Computed values

Q: What does r2SCAN with HSE06 band edges give for substitutional niobium on the calcium site in calcium difluoride [Fm-3m, No. 225] (remark: such peaks were too low in GaN)?
A: The vertical emission energy for radiative electron capture by the +2 state is 2.54 eV.

Q: What does HSE06 on r2SCAN geometries give for an In atom (neighbours O at 2.08, 2.10, 2.14, 2.14 and 2.45 Å; nearest metal Ga at 2.99 Å; 2.11 Å from the defect) at an O vacancy (charge +2; the missing O was bonded to 2 In and 1 Ga; nearest metals In at 2.1 Å, Ga at 2.2 Å, In at 2.5 Å, In at 2.9 Å and In at 3.1 Å) in a-InGaO (In:Ga = 1:2) (remark: such values missed their lab check, which had only other elements; a learned potential made the glass; includes a lasting rearrangement of the glass)?
A: The ¹¹⁵In NMR quadrupolar coupling parameter C_Q is 372 MHz and the EFG asymmetry parameter η is 0.15.

Q: What does HSE06 hybrid DFT give for Ta on Hf's site next to interstitial N in monoclinic HfO2 [P21/c] (charge -3, spin 1/2, about C1 symmetry, nucleus: O with 1 Ta at 2.00 Å and 2 Hf at 2.03 Å, 2.0 Å from the atom with the most spin)?
A: The ¹⁷O isotropic hyperfine coupling constant is -0.36 MHz, the ¹⁷O anisotropic hfi parameter (A∥ − a)/2 is -3.70 MHz, the e²qQ/h for ¹⁷O is 2.11 MHz, the EFG asymmetry parameter η is 0.72, the Voronoi atomic spin population ρ is 0.035 electrons and the integrated p spin density inside the atomic PAW sphere is 0.007 electrons.

Q: What does rev-vdW-DF2 give for the reaction Ti(N(CH3)2)4(g) + 6 Al(CH3)2Cl(g) + 5/2 H2(g) → Al3Ti(s) + 3 Al(CH3)Cl2(g) + 4 CH3NCH2(g) + 9 CH4(g) (remark: this method missed its lab check, putting depositions too far uphill)?
A: The ZPE-uncorrected reaction energy (electronic energies only) is -0.46 eV, the free energy change of the reaction at 200 °C, 1 bar of each gas is -3.59 eV, the free energy change of the reaction at 300 °C, 1 bar of each gas is -4.26 eV and the free energy change of the reaction at 400 °C, 1 bar of each gas is -4.90 eV.

Task: estimate the ωB97M-V//ωB97X-D3(BJ) result for the gas-phase reaction MoO2(acac)2 + SiH(NH2)3 → MoH(O)(OSi(NH2)3)(acac)2 (second reactant: a molecular model of a hydride on nitride; surface modeled: silicon nitride; acac: acetylacetonate).
Answer: transmission coefficient κ (Eckart tunneling, highest TS, 100 °C) 1, transmission coefficient κ (Eckart tunneling, highest TS, 200 °C) 1, transmission coefficient κ (Eckart tunneling, highest TS, 300 °C) 1 and transmission coefficient κ (Eckart tunneling, highest TS, 400 °C) 1

Q: What does r2SCAN+rVV10//rev-vdW-DF2 give for the reaction SiF3CH3* → SiF2CH3* + F* on Pt(111) (remark: the same calculation in rev-vdW-DF2 missed its lab check)?
A: The intrinsic activation energy of the surface step, from the adsorbed reactant is 1.13 eV and the transition-state energy referenced to the vapor-phase reactant is 0.69 eV.

Q: What does HSE06 hybrid DFT give for the complex formed by substitutional scandium on the hafnium site and an oxygen vacancy in ordered Hf0.5Zr0.5O2 [Pc, No. 7] (polar orthorhombic phase, Hf and Zr in alternate (001) planes, charge +2, spin 1/2, on the O site with 2 Hf and 1 Zr at a mean 2.11 Å, about C1 symmetry, nucleus: O with 1 Hf at 2.06 Å, 1 Sc at 2.10 Å and 1 Zr at 2.20 Å, 2.72 Å from the atom with the most spin) (remark: the sign means little, as η is near 1)?
A: The e²qQ/h for ¹⁷O is 1.05 MHz and the EFG asymmetry parameter η is 0.99.

Q: What does DD-PBE0 give for an O vacancy in amorphous Ga-Sn-Zn oxide (Ga:Sn:Zn = 1:2:4) (12 sampled sites that can trap electrons, Fermi level at the conduction band minimum) (remark: a learned potential made the glass; not checked against measurements)?
A: The percentage of sites whose stable charge state is 0 is 83 % and the percentage of sites whose stable charge state is +2 is 17 %.

Task: estimate the HSE06 hybrid DFT result for the complex formed by substitutional zinc on the aluminum site and an oxygen vacancy in alpha-aluminum(III) oxide (charge 0, spin 1/2, about C1 symmetry, nucleus: Al with 5 O at 1.83 to 1.95 Å, 3.09 Å from the atom with the most spin) (remark: the isotropic part lacks core polarization).
Answer: ²⁷Al principal hyperfine constant Aii (smallest in magnitude) 122 MHz, aluminum-27 A-tensor principal value ranked second by magnitude 122 MHz and largest-magnitude principal value of the ²⁷Al hyperfine tensor 160 MHz

Q: What does ωB97X-D3(BJ) give for the gas-phase protolysis GeH4 + (CH3)2NNH2 → GeH3NHN(CH3)2 + H2?
A: The Ge–N internuclear separation for the new bond in the first-listed product is 1.84 angstrom, the MBO(Ge–N) for the new bond in the first product is 1.03, the q_Hirshfeld(Ge) in product 1 is 0.33 e, the r(H-H) for the newly formed bond in product 2 is 0.76 angstrom and the Mayer bond order of the new H-H bond in the second product is 1.00.

Q: What does r2SCAN+rVV10 on rev-vdW-DF2 geometries give for an ordered monolayer of the alkyne C12H5F17 (C-H* + R-C≡CH → C-CH=CHR*, R = 1H,1H,2H,2H-perfluorodecyl) on diamond(111), with one H on each top C atom (remark: not checked against measurements; a small difference, which magnifies errors)?
A: The grafting energy per additional molecule between grafting densities of 2.61 and 3.04 nm⁻² (negative = favourable) is -3.2 eV and the grafting energy per additional molecule between grafting densities of 3.04 and 3.65 nm⁻² (negative = favourable) is -2.0 eV.

Task: estimate the HSE06 hybrid DFT result for a near-interface O vacancy complexed with 2 H atoms at a-SiO2/β-Ga2O3(-201) (β-Ga2O3, d = 1.0 Å from interface 1) (remark: one site in one model; the passivant doesn't stay bonded at the defect; includes a wider rearrangement of the stack; its depth differs with its charge; this method missed its lab check).
Answer: defect transition energy (+4/+2) measured upward from the top of the β-Ga2O3 valence band 2.27 eV

Task: estimate the r2SCAN molecular dynamics result for one impact of a neutral 50 eV Ar atom on α-quartz SiO2(0001) with 9.7 geminal silanols per nm² (incident along the normal, aimed at a point 0.1 Å from the highest Si atom, on a line that passes 1.36 Å from O at the top and 1.42 Å from O 0.2 Å below the top, slab at 0 K) (remark: not checked against measurements; one trajectory, not a mean).
Answer: broken-bond count in the slab among the atoms that remain, after relaxation 1 and count of newly formed bonds among the remaining slab atoms after relaxation 2

Q: What does RPBE ΔSCF on r2SCAN+rVV10 geometries give for a Si atom (in SiH; bonded to H, and to 4 Cu of the surface) of the adsorbed product of the step SiH2* → SiH* + H* (earlier: SiH4 dissociates at its bond to H, then the fragment gives H to the face) on adsorbate-free Cu(111) (areal coverage of 1.14 per square nanometer) (remark: not checked against measurements; the product may have lower forms)?
A: The Si 2p3/2 BE shift from Si with 4 bonded H neighbors in SiH4 vapor (WF of the adsorbate-free surface added) is -3.53 eV.

Q: What does LAK on r2SCAN geometries give for an O atom (bonded to 3 Ga; 3.66 Å from the defect) at an O vacancy holding two H (charge +2; as one H on metal and a hydroxyl; the missing O was bonded to 3 Ga and 1 Zn; nearest metals Ga at 1.8 Å, Ga at 2.0 Å, Ga at 2.4 Å, Zn at 2.7 Å and Ga at 3.5 Å) in amorphous mixed oxide of indium, gallium and zinc in the atomic proportions 1:4:1 (remark: such values missed their lab check; a learned potential made the glass)?
A: The oxygen-17 quadrupolar coupling C_Q is 4.45 MHz.

Q: What does r2SCAN+rVV10 give for nitrogen-substituted Hf0.5Zr0.5O2 in the antipolar orthorhombic Pbca structure (3.12% of anion sites substituted, compensating vacancies on 1.56% of oxygen sites) (epitaxially strained to the (001) plane of the polar phase at -2% biaxial strain, in its own lowest-energy orientation, single Hf16Zr16O61N2 SQS) (remark: not checked against measurements)?
A: The shortest edge length of the pseudo-cubic unit cell is 4.941 angstrom, the middle pseudocubic lattice parameter is 5.143 angstrom and the longest pseudocubic lattice parameter is 5.252 angstrom.

Task: estimate the LAK with a full core hole on r2SCAN geometries result for an O atom (neighbours Ga at 1.82 Å (which has 4 O), Zn at 1.93 Å (4 O), Ga at 1.93 Å (4 O); 2.91 Å from the defect) at an O vacancy (charge 0; the missing O was bonded to 2 In and 1 Ga; nearest metals Ga at 1.5 Å, In at 1.7 Å, In at 2.2 Å, Ga at 3.3 Å and Ga at 3.5 Å) in amorphous mixed oxide of indium, gallium and zinc in the atomic proportions 1:1:2 (remark: such values missed their lab check; a learned potential made the glass).
Answer: O K-edge XANES onset shift (same atom, with defect minus without) -0.40 eV and centre-of-gravity shift of the O K-edge absorption spectrum with respect to the same atom in the defect-free cell 0.26 eV

Task: estimate the r2SCAN meta-GGA result for the complex formed by substitutional aluminum on the magnesium site and substitutional nitrogen on the oxygen site in magnesium monoxide (ground-state structure at each charge state q) (remark: not checked against measurements).
Answer: P_min (q = 0), lowest principal value of the elastic dipole tensor Pij (P > 0 for expansion) -1.4 eV, intermediate principal elastic dipole component, charge 0 (sign convention: positive = expansive) -0.8 eV and elastic dipole tensor, max. principal value (q = 0, > 0 for expansion) -0.8 eV

Task: estimate the RPBE//r2SCAN+rVV10 result for the reaction Cl* + H* → HCl(g) (recombinative desorption) at two top atoms that face each other across a trough (In-Cl and Sb-H) on otherwise clean InSb(110) surface (1.80 nm² simulation cell) (remark: not checked against measurements).
Answer: energy of reaction to the separated products 0.34 eV, ΔEr to the adsorbed product state, prior to desorption 0.28 eV and product desorption energy 0.05 eV

Task: estimate the LAK on r2SCAN geometries result for an O atom (bonded to 1 In, 2 Ga and 1 Zn; 2.95 Å from the defect) at an O vacancy with one H 2.3 Å away (charge -1; as H on metal; the missing O was bonded to 2 In and 1 Zn; the metals nearest to the vacant site are In at 1.6 Å, In at 1.8 Å, Zn at 2.3 Å, Zn at 2.8 Å and Zn at 3.3 Å) in amorphous mixed oxide of indium, gallium and zinc in the atomic proportions 2:1:2 (remark: such values missed their lab check; a learned potential made the glass; metals trap two of the electrons, and in HSE06 such forms are almost never as stable as charge +1).
Answer: oxygen-17 quadrupolar coupling C_Q -2.05 MHz

Task: estimate the HSE06 ΔSCF on r2SCAN geometries result for the complex formed by a gallium antisite on the antimony site and a hydrogen interstitial defect in gallium(III) antimonide (charge -1, atom: Sb with 4 Ga at 2.64 to 2.68 Å, 4.0 Å from the defect) (remark: such values missed their lab check, which had only other elements; one k-point can split like atoms by about 0.3 eV).
Answer: Sb 3d BE shift vs. pristine crystal -0.30 eV

Task: estimate the r2SCAN meta-GGA result for an O atom (neighbours Ga at 2.01 Å (which has 5 O), In at 2.15 Å (7 O), In at 2.16 Å (5 O), In at 2.49 Å (4 O); 4.29 Å from the defect) at an O vacancy holding one H (charge 0; as H on metal; the missing O was bonded to 1 In, 1 Ga and 1 Zn; nearest metals Ga at 1.7 Å, Zn at 2.2 Å, In at 2.3 Å, Ga at 2.8 Å and Ga at 3.3 Å) in amorphous InGaZnO4 of low density (5.53 g/cm³) (remark: not checked against measurements; a learned potential made the glass; it may ionize in a larger cell; this form is never the stable one in HSE06).
Answer: ¹⁷O Fermi contact term -80.0 MHz, ¹⁷O hyperfine principal value (smallest in magnitude) -73.0 MHz, ¹⁷O hyperfine tensor eigenvalue of second-largest magnitude -73.0 MHz and ¹⁷O HFC tensor principal value of greatest magnitude -93.0 MHz

Q: What does PBE0-D3(BJ)//ωB97X-D3(BJ) give for Ni(CO)3 + PH3 → NiH(PH2)(CO)3 (gas phase, oxidative addition) (remark: the same calculation in ωB97M-V missed its lab check on activation energies; a far lower saddle may exist)?
A: The TS enthalpy at 298 K relative to separated reactants (singlet pathway, step 2 of 2) is 98.8 kJ mol⁻¹.

Task: estimate the r2SCAN molecular dynamics result for the recoil ejection of Ge from the surface of bare Si0.5Ge0.5(100)-p(2×2) with asymmetric dimers (outward normal impulse on the germanium atom, bound to the surface via 3 silicon neighbors and recessed 0.05 Å from the highest atom, recoil energy 8.459 eV, one trajectory in a 1.22 nm² cell at 0 K).
Answer: increase in potential energy at t = 115.92 fs 6.18 eV, increase in potential energy at t = 147.72 fs 6.39 eV and increase in potential energy at t = 179.51 fs 6.66 eV